First-principles data

- BaFeO5Sr2 [Immm], ↑↓↑↓ spin stacking of (110) planes: SCAN+rVV10 (remark: doubtful) magnetic moment per atom 0.11 μB/atom
- As2GaIn4P3 [Imm2], biaxially strained by +2% in the (001) plane, cell otherwise fixed: PET-OMat-S (machine-learned potential) strain energy Es 7.850 meV atom⁻¹, average in-plane stress (tensile positive) 2.288 GPa
- Hf2Ir3Ru3Sc3Zr [Imm2], biaxially strained by -2.25% in the (010) plane, cell otherwise fixed: DFT-HSE06 calculated VBM–CBM gap 0.00 eV
- Ca3Al2O6 [I4/mmm]: DFT-PBEsol electron band mass 0.56 m0